Calculated properties

When Y3Ge5 on an AlN(0001) substrate is calculated with r2SCAN with HSE06 band edges (remark: this method failed its lab check), the n-SBH is 1.97 eV and the p-SBH is 3.64 eV.
When ScAg on an α-Ga2O3(0001) substrate is calculated with r2SCAN with HSE06 band edges (remark: this method failed its lab check), the n-SBH is -0.23 eV and the p-SBH is 4.86 eV.
We ran r2SCAN+rVV10 with HSE06 band edges on D03 LaMg3(110)/hexagonal CdS(11-20) (remark: this method failed a lab check: a barrier's change between two metals on one substrate) and found that its n-SBH is -0.15 eV and its p-SBH is 2.34 eV.
When ScB2 on 6H-SiC(000-1) is calculated with r2SCAN with HSE06 band edges (remark: this method failed its lab check), the n-SBH is 0.77 eV and the p-SBH is 2.14 eV.
We ran r2SCAN+rVV10 with HSE06 band edges on hexagonal Tc(10-10)/monoclinic Y2SiO5(20-1) (remark: this method failed a lab check: a barrier's change between two metals on one substrate) and found that its n-SBH is 2.09 eV and its p-SBH is 4.47 eV.
When CoSi on an InAs(100) substrate is calculated with r2SCAN with HSE06 band edges (remark: this method failed a lab check: a barrier's change between two contacts on one III–V crystal; this method failed a lab check: a barrier's change between two nitrides or other such compounds on Si or Ge), the n-SBH is -0.32 eV and the p-SBH is 0.57 eV.
We ran r2SCAN with HSE06 band edges on Zr3Cu4Si2 on a 3C-SiC(100) substrate (remark: this method failed its lab check) and found that its n-SBH is 0.32 eV and its p-SBH is 1.90 eV.
When PdBi2 on an InGaAs2(001) substrate is calculated with r2SCAN with HSE06 band edges (remark: this method failed its lab check), the n-SBH is 0.05 eV and the p-SBH is 0.47 eV.